| formula | symmetry | system | theory | upper cut-off frequency enclosing 50% of the integrated spectral thermal conductivity κ(ω) for 100 nm grains [cm⁻¹] | upper cut-off frequency enclosing 90% of the integrated spectral thermal conductivity κ(ω) for 100 nm grains [cm⁻¹] |
|---|---|---|---|---|---|
| Ba4SeS3 | Cmmm | at 300 K | r2SCAN+rVV10 | 56 | 105 |